{"compound": "CuMgRhF6", "space_group": "P42nm", "method": "DFT (r2SCAN)", "elastic constant (C11) [GPa]": 118, "elastic constant (C12) [GPa]": 95.7, "elastic constant (C13) [GPa]": 92.4, "elastic constant (C33) [GPa]": 166, "elastic constant (C44) [GPa]": 25.6, "elastic constant (C66) [GPa]": 69.6}
{"compound": "Nd3GaO6", "space_group": "Cmc21", "method": "DFT (r2SCAN)", "elastic constant (C44) [GPa]": 53.7, "elastic constant (C55) [GPa]": 45.5, "elastic constant (C66) [GPa]": 44.0}
{"compound": "La3AlS6", "space_group": "Cmc21", "method": "r2SCAN+rVV10 and r2SCAN", "elastic constant (C44) [GPa]": 22.6, "elastic constant (C55) [GPa]": 19.3, "elastic constant (C66) [GPa]": 21.8}
{"compound": "MgTa2S4", "space_group": "Imm2", "method": "DFT (r2SCAN)", "elastic constant (C11) [GPa]": 216, "elastic constant (C12) [GPa]": 42.6, "elastic constant (C13) [GPa]": 53.8, "elastic constant (C22) [GPa]": 184, "elastic constant (C23) [GPa]": 43.9, "elastic constant (C33) [GPa]": 214}
{"compound": "PtSiS", "space_group": "Pca21", "method": "DFT (r2SCAN)", "elastic constant (C11) [GPa]": 325, "elastic constant (C12) [GPa]": 76.4, "elastic constant (C13) [GPa]": 75.3, "elastic constant (C22) [GPa]": 305, "elastic constant (C23) [GPa]": 68.9, "elastic constant (C33) [GPa]": 336}
{"compound": "NaVO2F2", "space_group": "P21", "method": "DFT (r2SCAN)", "elastic constant (C44) [GPa]": 9.1, "elastic constant (C55) [GPa]": 12.4, "elastic constant (C66) [GPa]": 49.0, "elastic constant (C15) [GPa]": 5.4, "elastic constant (C25) [GPa]": 3.9, "elastic constant (C35) [GPa]": -10.3}
{"compound": "MnScF7", "space_group": "P21", "method": "r2SCAN+U and HSE06", "elastic constant (C44) [GPa]": 46.6, "elastic constant (C55) [GPa]": 17.9, "elastic constant (C66) [GPa]": 91.8, "elastic constant (C15) [GPa]": 8.6, "elastic constant (C25) [GPa]": 1.7, "elastic constant (C35) [GPa]": 11.4}
{"compound": "Ga2AlN3", "space_group": "Imm2", "method": "DFT (r2SCAN)", "elastic constant (C44) [GPa]": 171, "elastic constant (C55) [GPa]": 171, "elastic constant (C66) [GPa]": 68.9}
{"compound": "LaSnF7", "space_group": "P21", "method": "DFT (r2SCAN)", "elastic constant (C44) [GPa]": 19.4, "elastic constant (C55) [GPa]": 20.0, "elastic constant (C66) [GPa]": 63.3, "elastic constant (C15) [GPa]": 9.4, "elastic constant (C25) [GPa]": 11.3, "elastic constant (C35) [GPa]": -5.3}
{"compound": "MoSBr", "space_group": "F-43m", "method": "DFT (r2SCAN)", "elastic constant (C11) [GPa]": 95.4, "elastic constant (C12) [GPa]": 39.9, "elastic constant (C44) [GPa]": 44.0}
{"compound": "AgCuCr2O4", "space_group": "P-6m2", "method": "r2SCAN+U and HSE06", "elastic constant (C11) [GPa]": 245, "elastic constant (C12) [GPa]": 81.7, "elastic constant (C13) [GPa]": 118, "elastic constant (C33) [GPa]": 454, "elastic constant (C44) [GPa]": 20.1}
{"compound": "Sr2GeSe4", "space_group": "Ama2", "method": "r2SCAN+rVV10 and r2SCAN", "elastic constant (C11) [GPa]": 54.8, "elastic constant (C12) [GPa]": 18.1, "elastic constant (C13) [GPa]": 30.9, "elastic constant (C22) [GPa]": 49.5, "elastic constant (C23) [GPa]": 19.0, "elastic constant (C33) [GPa]": 72.7}